Simulation summary

Task: estimate the r2SCAN+rVV10 result for an isolated slab with 6 metal-atom layers built from bulk ferroelectric Pca21 Hf0.5Zr0.5O2 in the (010) orientation (polar axis c, Hf and Zr in alternate planes, with 1 × (O added as a peroxide) on each face per 27 Å² cell) (remark: not checked against measurements; rough).
Answer: triplet–singlet energy difference (positive when the singlet is lower) 3.9 eV

Q: What does r2SCAN+rVV10 give for an isolated slab with 6 metal-atom layers built from bulk ferroelectric Pca21 HfO2 in the (100) orientation (polar axis c, with 2 × (O added as a peroxide) on each face per 25 Å² cell) (remark: not checked against measurements; rough)?
A: The triplet–singlet energy difference (positive when the singlet is lower) is 3.4 eV.